BaF2(111), reaction BaCl2* → Ba vacancy + BaCl2(g) at a top Ba atom (originally bonded to 7 F), 1.48 nm² cell
functional: rev-vdW-DF2//r2SCAN+rVV10
remark: not checked against measurements
E_des(etch product): 5.54 eV

MnCl2(10-14), reaction Mn(Me2amd)* + Cl* → Mn vacancy + MnCl(Me2amd)(g) (Me2amd = N,N'-dimethylacetamidinate) at a top Mn atom (originally bonded to 5 Cl), 1.58 nm² cell
functional: ωB97M-V//r2SCAN+rVV10
remark: not checked against measurements
E_des(etch product): 3.02 eV

GaF3(01-12) at its fivefold site, reaction Ga(SCH3)2* + F* → Ga vacancy + GaF(SCH3)2(g) at a top Ga atom (originally bonded to 5 F), 2.01 nm² cell
functional: rev-vdW-DF2//r2SCAN+rVV10
remark: not checked against measurements; a state may be metastable
E_des(etch product): 3.75 eV

α-PdCl2 (110), reaction Pd(Me2amd)* + Cl* → Pd vacancy + PdCl(Me2amd)(g) (Me2amd = N,N'-dimethylacetamidinate) at a top Pd atom (originally bonded to 4 Cl), 1.55 nm² surface cell
functional: rev-vdW-DF2//r2SCAN+rVV10
remark: not checked against measurements
E_des(etch product): 3.75 eV

clean (0001) face of hexagonal-phase La2O3, reaction LaCl3(py)2* + 3 H* (on O) → La vacancy holding 3 H + LaCl3(py)2(g) (py = pyridine) at a top La atom (originally bonded to 6 O), 1.20 nm² surface cell
functional: HSE06-D3(BJ)//r2SCAN+rVV10
remark: not checked against measurements; a state may be metastable
E_des(etch product): 4.08 eV

α-AlF3(01-12) + 1 AlF3, reaction Al(dmae)3* → Al(dmae)3(g) (dmae = 2-dimethylaminoethoxide) at the added Al atom (originally bonded to 5 F), 1.92 nm² surface cell
functional: rev-vdW-DF2//r2SCAN+rVV10
remark: not checked against measurements
E_des(etch product): 4.22 eV

(0001) surface of LaF3, reaction La(dmae)2* + F* → La vacancy + LaF(dmae)2(g) (dmae = 2-dimethylaminoethoxide) at a top La atom (originally bonded to 9 F), 1.33 nm² surface cell
functional: HSE06-D3(BJ)//r2SCAN+rVV10
remark: not checked against measurements; a state may be metastable; crowded by its periodic images
E_des(etch product): 6.55 eV

(100) surface of LiF, reaction Li(CH3COO)* → Li vacancy + Li(CH3COO)(g) at a top Li atom (originally bonded to 5 F), 1.18 nm² surface cell
functional: HSE06-D3(BJ)//r2SCAN+rVV10
remark: not checked against measurements
E_des(etch product): 3.37 eV